Computed values

Sn2PbSi5 (P-42m)
functional: HSE06 hybrid DFT
remark: without LO-TO splitting
highest Γ-point phonon frequency: 435 cm-1

orthorhombic F (#64)
functional: PBEsol+D3(BJ)
remark: doubtful: it relaxed to a cell whose proportions differ from the given one's by over 8%
calculated E$_{g}$: 2.50 eV